According to r2SCAN+rVV10, Ba<sub>2</sub>PdAg<sub>3</sub>Bi<sub>4</sub> (P-4m2) has an unscreened Drude plasma energy of 3.94 eV, a lowest principal unscreened plasma frequency of 2.47 eV, a lowest plasmon energy of 10.68 eV, a solar absorptance at zero transmittance of 46 %, a fraction of daylight transmitted by a 10-nm-thick film of 33 % and a hyperbolic window width of 0.00 eV.
According to r²SCAN, Sr<sub>2</sub>Pd<sub>3</sub>InGe<sub>4</sub> (P-4m2) has an unscreened Drude plasma energy of 4.78 eV, a lowest principal unscreened plasma frequency of 3.57 eV, a lowest plasmon energy of 12.92 eV, a LSPR quality factor −ε′/ε″ (λ = 633 nm) of 0.40, a solar absorptance at zero transmittance of 39 % and a fraction of daylight transmitted by a 10-nm-thick film of 40 %.
According to r²SCAN, HfIr<sub>6</sub>Al<sub>5</sub> (Immm) has an unscreened Drude plasma energy of 4.29 eV, a lowest principal unscreened plasma frequency of 2.68 eV, a lowest plasmon energy of 22.81 eV, a solar absorptance at zero transmittance of 46 %, a fraction of daylight transmitted by a 10-nm-thick film of 33 % and a hyperbolic window width of 0.00 eV.
According to r²SCAN, MgCuAu4Zn2 (R-3m, no. 166) has an unscreened Drude plasma energy of 7.93 eV, a lowest principal unscreened plasma frequency of 6.87 eV, a LSPR quality factor −ε′/ε″ (λ = 633 nm) of 1.7, a solar absorptance at zero transmittance of 19 %, a fraction of daylight transmitted by a 10-nm-thick film of 33 % and a hyperbolic window width of 0.00 eV.
According to r²SCAN, BaCu<sub>4</sub>SnP<sub>2</sub> (P4/mmm) has an unscreened Drude plasma energy of 4.30 eV, a lowest principal unscreened plasma frequency of 3.27 eV, a lowest plasmon energy of 13.01 eV, a LSPR quality factor −ε′/ε″ (λ = 633 nm) of 0.12, a solar absorptance at zero transmittance of 50 % and a fraction of daylight transmitted by a 10-nm-thick film of 41 %.
According to r²SCAN, Hf<sub>2</sub>PdSb (P2<sub>1</sub>/m) has an unscreened Drude plasma energy of 3.00 eV, a lowest principal unscreened plasma frequency of 2.28 eV, a lowest plasmon energy of 15.68 eV, a solar absorptance at zero transmittance of 50 %, a fraction of daylight transmitted by a 10-nm-thick film of 32 % and a hyperbolic window width of 0.00 eV.
According to r²SCAN, Mg<sub>2</sub>Ag<sub>4</sub>ZnGa<sub>2</sub> (C2/m) has an unscreened Drude plasma energy of 6.61 eV, a lowest principal unscreened plasma frequency of 6.21 eV, a lowest plasmon energy of 10.48 eV, a LSPR quality factor −ε′/ε″ (λ = 633 nm) of 1.4, a solar absorptance at zero transmittance of 19 % and a fraction of daylight transmitted by a 10-nm-thick film of 22 %.
At the r²SCAN level, Ti<sub>2</sub>IrGa (Cmmm) shows an unscreened Drude plasma energy of 4.35 eV, a lowest principal unscreened plasma frequency of 3.37 eV, a lowest plasmon energy of 16.61 eV, a solar absorptance at zero transmittance of 42 %, a fraction of daylight transmitted by a 10-nm-thick film of 20 % and a hyperbolic window width of 0.00 eV.
According to r²SCAN, Pd<sub>5</sub>ZnSi (P4/mmm) has an unscreened Drude plasma energy of 5.61 eV, a lowest principal unscreened plasma frequency of 5.42 eV, a LSPR quality factor −ε′/ε″ (λ = 633 nm) of 0.21, a solar absorptance at zero transmittance of 38 %, a fraction of daylight transmitted by a 10-nm-thick film of 23 % and a hyperbolic window width of 0.00 eV.
According to r²SCAN, LaNi2Au3 (Imm2) has an unscreened Drude plasma energy of 2.08 eV, a lowest principal unscreened plasma frequency of 1.88 eV, a lowest plasmon energy of 10.55 eV, a LSPR quality factor −ε′/ε″ (λ = 633 nm) of 0.15, a solar absorptance at zero transmittance of 42 % and a fraction of daylight transmitted by a 10-nm-thick film of 27 %.
According to r²SCAN, Sc<sub>2</sub>RhZn<sub>16</sub> (R3m) has an unscreened Drude plasma energy of 3.27 eV, a lowest principal unscreened plasma frequency of 3.01 eV, a lowest plasmon energy of 13.15 eV, a LSPR quality factor −ε′/ε″ (λ = 633 nm) of 0.11, a solar absorptance at zero transmittance of 36 % and a fraction of daylight transmitted by a 10-nm-thick film of 22 %.
According to r²SCAN, AgZn<sub>2</sub>Al<sub>6</sub> (C2/c) has an unscreened Drude plasma energy of 7.07 eV, a lowest principal unscreened plasma frequency of 6.46 eV, a lowest plasmon energy of 14.39 eV, a LSPR quality factor −ε′/ε″ (λ = 633 nm) of 1.9, a solar absorptance at zero transmittance of 12 % and a fraction of daylight transmitted by a 10-nm-thick film of 10 %.